Simulation summary

wurtzite CoO(0001) with 5.7 bridging OH per nm² (a model of cobalt's native oxide) versus amorphous HfO2 with 6.7 OH per nm², initial uptake of tetrakis(dimethylamido)hafnium after the inhibitor butanethiol (100 Pa; a layer with a one-molecule gap in each cell wherever it stays), at 10 Pa precursor by transition-state theory on r2SCAN+rVV10 (no better than guessing on published processes) (remark: this method missed its lab check on sticking probabilities; first steps on ideal surfaces, not a film's selectivity; one patch of a glass that a learned potential made; this approach missed its lab check on selectivity; uptake on HfO2 is rough; uptake on oxidised Co may be too low) → log10 of the uptake rate on oxidised Co over that on HfO2 (150 °C) -44.7, log10 of the uptake rate on oxidised Co over that on HfO2 (250 °C) -37.7